{"compound": "SrLaAlS4", "space_group": "P21/m", "method": "DFT-r2SCAN", "La NQCC (absolute value) [MHz]": 51.9, "highest La NQR frequency [MHz]": 10.0, "principal component of the electric field gradient at the aluminum site [×10²¹ V/m²]": -0.72, "electric field gradient asymmetry η at the aluminum nucleus": 0.39, "Al NQCC (absolute value) [MHz]": 2.55, "highest Al NQR frequency [MHz]": 0.742}
{"compound": "CuPt-ordered In0.5Ga0.5P", "space_group": "R3m", "method": "r2SCAN shifted to the HSE06 gap", "zero-frequency electronic refractive index": 3.02, "electronic dielectric constant": 9.09, "refractive index n (λ = 589 nm)": 3.36, "Δn(λ → ∞)": 0.017, "optical anisotropy Δn (589 nm)": 0.050, "lowest photon energy with direct absorption coefficient α_dir ≥ 1 μm⁻¹ [eV]": 1.66}